Compound & Space group & Functional & Result \\
\hline
Hf$_5$Si & R32 & r2SCAN & V/N 20.6 Å³ per atom \\
IrPt$_3$Sn$_8$ & Pm$\bar{3}$m & PBEsol & B$_0$ 113 GPa \\